With HSE06 ΔSCF on r2SCAN+rVV10 geometries, we obtain for an O atom (in CH4AlO; bonded to H and Al, and to Hf of the surface; accepting an H bond from O, donating an H bond to O) of the adsorbed product of the step O-AlMe2* + H2O → O-AlMe(OH)* + CH4 (earlier: AlMe3 monomer binds at O-H and loses Me as CH4) on OH-terminated amorphous HfO2 (6.7 OH nm⁻²) (coverage 0.84 per nm²) (remark: its lab check passed, but had no case like this; one small patch, and a learned potential made the glass; the product may have lower forms) an O 1s core ionization energy (relative to the vacuum level of the surface with no adsorbate, calibrated using one experimental peak) of 536.48 eV and an O 1s binding energy shift relative to the substrate peak of 2.13 eV.